Compound & Symmetry & System & Theory & Remark & Result \\
\hline
the aqueous cleavage of the Si-N bond of Si(OH)3-NH2 (a cluster model of silicon nitride) by F⁻ & - & 3 further explicit waters, etchant at 1 mol/L, associative path & ωB97M-V/C-PCM//B3LYP-D4 & this method missed its lab check; ωB97M-V's Si-N barriers are far below those from measured etch rates & Gibbs free energy barrier at 25 °C (largest rise from the reactants or any preceding minimum) 40.8 kJ/mol; lg(k/s⁻¹) per bond from Eyring theory at 25 °C and c(etchant) = 1 mol/L 5.6 \\
gaseous HfCp(NMe2)3 & - & name: (cyclopentadienyl)tris(dimethylamido)hafnium & binary-encounter-Bethe (BEB) theory on Hartree-Fock orbitals with an ωB97M-V threshold & not checked against measurements; Hartree-Fock's electronic state may differ from DFT's & total electron-impact ionization cross section at 50 eV 35.9 Å²; total electron-impact ionization cross section at 70 eV 38.2 Å²; total electron-impact ionization cross section at 100 eV 37.3 Å²; total electron-impact ionization cross section at 200 eV 29.7 Å²; total electron-impact ionization cross section at 500 eV 17.4 Å²; total electron-impact ionization cross section at 1000 eV 10.6 Å² \\
tetragonal P42/nmc ZrO2 with Ga substituting 6.25% of the cation sites and charge-compensating vacancies on 1.56% of the O sites & - & on a (001) polar-phase template at -1% epitaxial strain, in its own energetically favored orientation, one Zr30Ga2O63 quasirandom configuration & DFT (PBEsol) & not checked against measurements & ε∞ (mean) 5.48 \\
Sb-substituted In2O3 (Ia-3, 6.25% of the In sublattice, dopant concentration 1.9×10²¹ cm⁻³) & - & dopants: neutral and periodic, site neighbors: 6 O, lattice: undoped r2SCAN, SOC: off & LAK on r2SCAN geometries & not checked against measurements & calculated centre of gravity of the impurity band in the band gap above the top of the valence band 2.21 eV; calculated lower edge of the in-gap impurity band relative to the VBM 1.34 eV; calculated energy above the VBM of the top of the impurity band in the bandgap 2.43 eV; proportion of in-gap impurity band states occupied by electrons 100 %; dopant (Sb) contribution to the in-gap defect band 30 %; weight of the in-gap impurity band on the neighbors of Sb 45 % \\
amorphous multicomponent oxide with In, Ga and Zn cations in a mole ratio of 1:1:4 & - & Zn atom (with a share of the trapped electrons; neighbours O at 1.91, 1.92, 1.97 and 2.17 Å; nearest metal Zn at 2.74 Å; 2.82 Å from the defect) at an O vacancy (charge 0; the missing O was bonded to 4 Zn; nearest metals Zn at 1.5 Å, Zn at 1.8 Å, Zn at 1.9 Å, Zn at 2.8 Å and Zn at 3.3 Å) & LAK on r2SCAN geometries & such values missed their lab check; a learned potential made the glass & ⁶⁷Zn quadrupolar coupling constant C_Q 31.5 MHz; quadrupolar asymmetry parameter ηQ 0.71 \\
Ge & Fd-3m & tensile axis ∥ [110], all other σij = 0 & r2SCAN meta-GGA & - & bond length d of the most stretched Ge–Ge pair at a tensile strain of 12.5% 2.592 Å; bond length d of the most stretched Ge–Ge pair at a tensile strain of 15% 2.619 Å; bond length d of the most stretched Ge–Ge pair at a tensile strain of 17.5% 2.645 Å; bond length d of the most stretched Ge–Ge pair at a tensile strain of 20% 2.666 Å; bond length d of the most stretched Ge–Ge pair at a tensile strain of 22.5% 2.690 Å; bond length d of the most stretched Ge–Ge pair at a tensile strain of 25% 2.712 Å \\
ReO2 + F channel of gas-phase ReO2F dissociation & - & - & PBE0-D3(BJ)//ωB97X-D3(BJ) & not checked against measurements & bond dissociation energy (BDE) at 0 K 5.84 eV \\
Cl/Si(001)-(2×1) & - & band of the Si-Cl stretch of Cl bonded to Si (mixed with the Si-Si stretch of Si bonded to three Cl and Si; one mode per cell) at the reacting site after the step SiCl2(g) + Cl* → SiCl3* (at a surface Si atom), computational cell 2.4 nm² in area & DFT (PBEsol) & not checked against measurements; the product may have lower forms & absolute IR intensity A per cell (E-field perpendicular to the surface) 5.2 km/mol \\
wurtzite GaN & P6_3mc & interstitial Li (Li_i), charge +1, atom: Li with 3 N at 1.95 Å and 6 Ga at 2.32 to 2.40 Å, part of the defect & PBEsol ΔSCF on r2SCAN geometries & such values missed their lab check, which had only other elements & Li 1s XPS chemical shift vs. Li on the Ga site (q = -2) 3.73 eV \\
HfRhGe & P-62m & r2SCAN-relaxed structure & LAK + Boltzmann transport with a constant relaxation time & the same calculation in r2SCAN missed its lab check on Hall coefficients for a constant mean free path & ordinary low-field Hall coefficient RH for B ∥ a at 295 K (negative for electrons) 1.18 ×10⁻¹⁰ m³/C; 295 K low-field ordinary Hall coefficient (B along c, electrons negative, holes positive) 6.05 ×10⁻¹⁰ m³/C; low-field ordinary Hall constant at 295 K, averaged over field directions (positive if hole-like) 2.80 ×10⁻¹⁰ m³/C \\
amorphous SiO2 surface model (OH coverage = 4.1 nm⁻²) & - & band of the bend of OH bonded to Si (the 2nd highest in wavenumber of 3 such; one mode per cell) at the reacting site before the step O-H* + SiH3(NiPr2) → O-SiH3* + HNiPr2, computational cell 1.5 nm² in area & rev-vdW-DF2 & not checked against measurements; one small patch, and a learned potential made the glass & absolute IR intensity A per cell (E-field perpendicular to the surface) 7.2 km/mol \\
SiFI3 adspecies on the Si termination of NbSi2(10-12) & - & - & detailed balance with unit sticking on rev-vdW-DF2 & this method missed its lab check on binding energies & log10 k_des(200 °C) in s⁻¹ 9.8; log10 k_des(300 °C) in s⁻¹ 11.0; log10 k_des(400 °C) in s⁻¹ 11.9 \\
CoSi & P2_13 & freestanding (100) thin film (t = 0.66 nm), thickness 12 atomic layers, each face terminated by Co and Si and cut 0.87 Å above the subsurface Co/Si layer, ordered F adatoms on the top face only, areal density 5.2 nm⁻² & r2SCAN meta-GGA & magnetic here, unlike the bulk, perhaps spuriously; functionals differ widely on its moments & Fermi-level DOS normalized per conductor atom 0.396 states/(eV atom) \\
non-crystalline Co20Si80 & - & structure obtained by quenching the liquid & r2SCAN on PBEsol geometries & not fully relaxed; a learned potential made the glass & D(EF) 0.31 states/(eV atom) \\
tetragonal PbTiO3 & - & Mo replacing Ti (MoTi) & DD-RSH-CAM & - & minimum Mo–O interatomic distance in charge state +2 1.69 Å; molybdenum displacement from the lattice site in the +2 charge state 0.15 Å; minimum Mo–O interatomic distance in charge state +1 1.69 Å; molybdenum displacement from the lattice site in the +1 charge state 0.09 Å; minimum Mo–O interatomic distance in charge state 0 1.82 Å; molybdenum displacement from the lattice site in the 0 charge state 0.16 Å \\
CaPtGe & Pnma & geometry optimized at the r²SCAN level, axis convention b < a < c & r2SCAN+SOC + Boltzmann transport with a constant mean free path & not checked against measurements & transverse Lorentz-force magnetoresistance Δρ/ρ (mean over three axes, B × MFP = 100 T nm) 2.5 %; transverse Lorentz-force magnetoresistance Δρ/ρ (mean over three axes, B × MFP = 1000 T nm) 45 %; three-axis-averaged longitudinal orbital magnetoresistance at Bλ = 100 T·nm 0.57 %; three-axis-averaged longitudinal orbital magnetoresistance at Bλ = 1000 T·nm 13 % \\
amorphous In-Ga-Zn oxide (In:Ga:Zn = 4:1:1) & - & O atom (bonded to 2 In and 1 Ga; 3.00 Å from the defect) at an O vacancy holding one H (charge +1; as H on metal; the missing O was bonded to 2 In and 1 Ga; nearest metals In at 2.0 Å, In at 2.2 Å, Ga at 2.9 Å, In at 3.3 Å and In at 3.9 Å) & r2SCAN meta-GGA & not checked against measurements; a learned potential made the glass; includes a lasting rearrangement of the glass; without the cell's charged background, about 0.2 eV higher per unit of positive charge; with the core hole its sign may differ & initial-state O 1s core-level binding energy shift relative to the O average in the defect-free film -0.11 eV; defect-induced initial-state shift in the O 1s binding energy of the same atom -0.16 eV \\
adsorbate-free cubic-phase TaN(100) with structural distortion & - & C atom (in C2H3O; bonded to O and C, and to Ta of the surface) of reacted acetic acid (split into C2H3O (on Ta) and OH (on Ta)), coverage 0.65 × 10¹⁴ cm⁻² & r2SCAN+rVV10 & the thin slab distorts; the surface is metastable, as it has a lower form; other products may be lower & C-O bond distance 1.29 Å; d(C–C) 1.49 Å; adsorbate–substrate bond distance d(C–Ta) 2.20 Å; vertical offset Δz from the highest non-H atom of the pre-adsorption surface 1.5 Å \\
reaction Si(CH3)(N(C(CH3)(NCH3))(CH3))* → Me-amd* + SiCH3* on Ni(111) & - & Me-amd: N,N'-dimethylacetamidinate & rev-vdW-DF2 & - & length of the breaking N-Si bond in the transition state 2.49 Å; magnitude of the imaginary frequency at the transition state in the rigid-slab approximation 148 1/cm; net QTAIM charge on the adsorbate in the transition state 0.28 e; ZPE correction to the forward barrier -0.03 eV \\
heavily zirconium-doped SnO2 (P42/mnm) with 2.08% tin-site substitution (5.7×10²⁰ cm⁻³) & - & periodic dopants in charge state q = 0, undoped lattice parameters from r2SCAN, w/o SOC & TASK on r2SCAN geometries & the same calculation in HSE06 missed its lab check & calculated change in the gap between the host-like VBM and CBM on doping 0.094 eV \\
non-polar orthorhombic (Pbcn) HfO2 with uncompensated vacancies on 3.12% of the O sites & - & σ = 0, Hf32O62 supercell & HSE06 on r2SCAN+rVV10 geometries & not checked against measurements & calculated band gap (counting any defect levels) 1.97 eV \\
short-circuited SrNbO3/KNbO3/SrNbO3 (001) capacitor with a tetragonal P4mm film and NbO2-terminated electrodes & - & 17 cation planes thick, ending in KO, cubic perovskite SrNbO3 strained to fit the film, abrupt single-domain model, polarity named as it started, at the interface that the polarization points toward & r2SCAN+rVV10 & not checked against measurements; the film lost most of its polarization as it relaxed & d(outermost film cations–first electrode plane) 2.20 Å; buckling Δz of the first electrode plane 0.24 Å; area-normalized Bader charge of the adjacent half-electrode 2.52 e/nm²; mean Bader charge on the outermost oxygen atoms of the film -1.20 e; maximum height of the film's O atoms above its outermost cation plane 0.19 Å \\
pair of neutral P and Ru atoms in vacuum & - & lowest-energy state found, zero impact parameter, as a function of c.m. collision energy & scalar-relativistic PBE0 & not checked against measurements & r_min(E = 1 eV) 1.618 Å; r_min(E = 3 eV) 1.552 Å; r_min(E = 10 eV) 1.417 Å; r_min(E = 30 eV) 1.234 Å; r_min(E = 100 eV) 0.999 Å; r_min(E = 300 eV) 0.774 Å \\
CH2NH adsorbed on the Co/Si termination of CoSi2(110) & - & - & rev-vdW-DF2 & - & nearest surface Si distance from adsorbate C 1.94 Å; nearest surface Si distance from adsorbate N 1.73 Å; C–H bond distance in the adsorbate 1.11 Å; C–N bond distance in the adsorbate 1.45 Å; N–H bond distance in the adsorbate 1.02 Å \\